Formula & Space group & Theory & Band gap temperature coefficient near 300 K at fixed lattice (r2SCAN phonons) [meV/K] \\
\hline
tetragonal HgBeTe2 & I-42d, tetragonal & r2SCAN & -0.425 \\